Calculated properties

- Ag/InGaP2 (001) interface: DFT (r2SCAN) specific interface energy γi 0.803 J/m²
- In2Ge2O7 (010)/monoclinic BiVO4 (11-1): r²SCAN+rVV10 with HSE06 band edges valence band offset ΔEv (positive if lower in BiVO4) -1.39 eV, conduction band offset ΔEc (positive if lower in BiVO4) -0.651 eV
- ThS2 (100)/InP (100), coincidence cell 4: r²SCAN+rVV10 with HSE06 band edges valence band offset ΔEv (positive if lower in InP) -0.866 eV, conduction band offset ΔEc (positive if lower in InP) -0.600 eV
- Pca21 PtGeSe(010) on I-4 ZnGa2Te4(100): r²SCAN+rVV10 with HSE06 band edges valence band offset ΔEv (positive if lower in ZnGa2Te4) 0.414 eV, conduction band offset ΔEc (positive if lower in ZnGa2Te4) -0.227 eV
- P6/mmm LaGa2(0001) on P63/mmc GaSe(0001): r²SCAN+rVV10 (remark: this method failed a lab check: work of separation) interface separation energy 1.31 J/m²
- RuSe2 (100)/MgO (100): r²SCAN+rVV10 with HSE06 band edges valence band offset ΔEv (positive if lower in MgO) 0.728 eV, conduction band offset ΔEc (positive if lower in MgO) -4.74 eV
- TbMg (100) contact to BeS (100), coincidence cell 2: r²SCAN+rVV10 with HSE06 band edges (remark: this method failed a lab check: a barrier's change between two metals on one substrate; 4f levels left out) Schottky barrier to the conduction band 1.13 eV, Schottky barrier to the valence band 2.95 eV
- SnS (100)/rhombohedral Ga2O3 (10-11): r²SCAN+rVV10 with HSE06 band edges valence band offset ΔEv (positive if lower in Ga2O3) 3.24 eV, conduction band offset ΔEc (positive if lower in Ga2O3) -0.170 eV
- RuAl (110)/orthorhombic perovskite-type LaScO3 (001): r²SCAN+rVV10 film–substrate separation 2.19 angstrom
- Ba2ZnO3 (001)/cubic ZnS (110) interface: r²SCAN+rVV10 interface separation energy 1.02 J/m², minimum interfacial distance 1.90 angstrom, dipole potential step across the interface -2.24 eV
- BaMg2P2 (10-11)/Ca4As2O (101): r²SCAN+rVV10 with HSE06 band edges valence band offset ΔEv (positive if lower in Ca4As2O) -0.666 eV, conduction band offset ΔEc (positive if lower in Ca4As2O) -0.769 eV
- Te2SO7 (010)/NaF (100) interface: r²SCAN+rVV10 interface separation energy 0.118 J/m², minimum interfacial distance 2.36 angstrom, dipole potential step across the interface -0.225 eV
- PaOBr3 (001)/Nd2S3 (101), coincidence cell 2: r²SCAN+rVV10 with HSE06 band edges (remark: 4f levels left out) valence band offset ΔEv (positive if lower in Nd2S3) -1.80 eV, conduction band offset ΔEc (positive if lower in Nd2S3) -0.428 eV
- Fm-3m Pt(100) on R-3m B6O(10-11), fit 2: r²SCAN+rVV10 minimum interfacial distance 2.07 angstrom, dipole potential step across the interface -0.253 eV
- LaLuO3 (100)/ScNiSb (110), coincidence cell 2: r²SCAN+rVV10 with HSE06 band edges valence band offset ΔEv (positive if lower in ScNiSb) -3.49 eV, conduction band offset ΔEc (positive if lower in ScNiSb) 2.71 eV
- TiSi (001) contact to CdTe (110): r²SCAN+rVV10 with HSE06 band edges (remark: this method failed a lab check: a barrier's change between two metals on one substrate) Schottky barrier to the conduction band 0.478 eV, Schottky barrier to the valence band 0.813 eV
- CoSi2 (111)/AgGaTe2 (101) interface: r²SCAN+rVV10 minimum interfacial distance 2.54 angstrom, dipole potential step across the interface 0.898 eV
- Mo2Si (molybdenum silicide) (space group I4/mcm, No. 140): DFT (r2SCAN) total magnetic moment per atom 0.00 μB per atom
- AuZn (110) contact to HfSiO4 (101): r²SCAN+rVV10 with HSE06 band edges (remark: this method failed a lab check: a barrier's change between two metals on one substrate) Schottky barrier to the conduction band 3.51 eV, Schottky barrier to the valence band 3.78 eV
- AlInAs2 (100) [zincblende (110)]/MgTi2O5 (001) interface: r²SCAN+rVV10 interface separation energy 1.03 J/m², minimum interfacial distance 1.78 angstrom, dipole potential step across the interface 1.25 eV
- tetragonal YSi2 (001)/BaPd (010) interface: r²SCAN+rVV10 interface separation energy 1.45 J/m², minimum interfacial distance 2.34 angstrom, work function of YSi2 minus that of BaPd 2.41 eV
- bilayer LaI2: r²SCAN+rVV10 (remark: this method failed a lab check: normal stiffness) normal stiffness Kn 38.7 GPa/nm
- Ge (100)/PdS (001) interface: r²SCAN+rVV10 interface separation energy 1.76 J/m², minimum interfacial distance 2.26 angstrom, dipole potential step across the interface -0.733 eV
- Ca2Ge (001)/rhombohedral Al2O3 (01-12) interface: r²SCAN+rVV10 interface separation energy 1.13 J/m², minimum interfacial distance 2.33 angstrom, dipole potential step across the interface -0.332 eV
- PtS (100)/CaZn2As2 (0001): r²SCAN+rVV10 with HSE06 band edges valence band offset ΔEv (positive if lower in CaZn2As2) -0.526 eV, conduction band offset ΔEc (positive if lower in CaZn2As2) -0.173 eV
- ZrTe2 (0001)/TaN (10-10) [P-6m2] interface: r²SCAN+rVV10 interface separation energy 0.380 J/m², minimum interfacial distance 3.26 angstrom, work function of ZrTe2 minus that of TaN -0.419 eV
- CuAu3 (110) contact to SiGe (110): r²SCAN+rVV10 with HSE06 band edges (remark: this method failed a lab check: a barrier's change between two metals on one substrate) Schottky barrier to the conduction band 0.865 eV, Schottky barrier to the valence band 0.143 eV
- In (101)/Ag (100) interface, coincidence cell 3: r²SCAN+rVV10 interface separation energy 1.64 J/m², minimum interfacial distance 2.89 angstrom, work function of In minus that of Ag -0.282 eV
- TaRu (101)/ZnWO4 (010) interface: r²SCAN+rVV10 (remark: this method failed a lab check: work of separation) interface separation energy 1.51 J/m²
- TiGa3 (001)/SiTe2 (01-11) interface: r²SCAN+rVV10 interface separation energy 2.11 J/m², minimum interfacial distance 2.70 angstrom, work function of TiGa3 minus that of SiTe2 -1.01 eV
- In0.4375Al0.5625P/In0.4375Ga0.5625P on a (001) AlAs substrate: HSE06 + SOC valence band offset ΔEv (positive if lower in In0.4375Ga0.5625P) -0.328 eV, calculated bandgap of In0.4375Ga0.5625P 1.92 eV
- Fm-3m ErSb(100) on I-42m Ag2BaGeS4(001): r²SCAN+rVV10 with HSE06 band edges (remark: this method failed a lab check: a barrier's change between two metals on one substrate; 4f levels left out) Schottky barrier to the conduction band 0.541 eV, Schottky barrier to the valence band 1.08 eV